Simulation summary

According to LC-ωPBE, Rb2VF4 in I4/mmm (-1% biaxial strain in the (001) plane) has a maximum site-projected spin moment of 2.433 Bohr magnetons, an elastic strain energy of 1.257 meV/atom and a mean in-plane stress σ∥ (positive = tensile) of -1.178 GPa. At the LC-ωPBE level, nickel metaphosphate (NiP2O6) in C2/m shows a maximum site-projected spin moment of 1.745 Bohr magnetons. According to BLYP, Mo6CoCu in Pm-3 (remark: doubtful) has a maximum site-projected spin moment of 0.414 Bohr magnetons. According to PBEsol+SOC, Cu2FeCl4 in I-42m has a maximum site-projected spin moment of 3.323 Bohr magnetons and a largest single-atom μ_orb (magnitude) of 0.117 Bohr magnetons. At the DFT-HSE06 level, Mg2Mn2SeTe3 in P-4m2 (remark: not the ground state) shows a maximum site-projected spin moment of 4.629 Bohr magnetons. According to DFT-r2SCAN, CaRuO4 in I41/a (+1% biaxial strain in the (001) plane) has a maximum site-projected spin moment of 0.905 Bohr magnetons, an elastic strain energy of 1.380 meV/atom and a mean in-plane stress σ∥ (positive = tensile) of 1.685 GPa. At the rVV10 level, RhO2F6 in P-1 (at 8 GPa) shows a maximum site-projected spin moment of 1.070 Bohr magnetons. According to DFT-PBEsol, Mn2CoAl in F-43m (-1.5% biaxial strain in the (110) plane) (remark: doubtful) has a maximum site-projected spin moment of 2.302 Bohr magnetons, an elastic strain energy of 6.945 meV/atom and a mean in-plane stress σ∥ (positive = tensile) of -6.830 GPa. According to optB88-vdW+U, Ba2CoZnO2Se2 in P3m1 (remark: not the ground state) has a maximum site-projected spin moment of 2.553 Bohr magnetons. At the DFT-HSE06 level, ZnCrF6 in R-3 (+1.2% uniaxial strain along [0001]) shows a maximum site-projected spin moment of 1.736 Bohr magnetons, an elastic strain energy of 0.366 meV/atom and a uniaxial tensile stress (negative in compression) of 0.769 GPa. At the DFT-PBEsol level, MoSbF6 in R-3 shows a maximum site-projected spin moment of 1.910 Bohr magnetons. At the TASK level, Cu2MnGeS2Te2 in Fmm2 shows a maximum site-projected spin moment of 4.465 Bohr magnetons.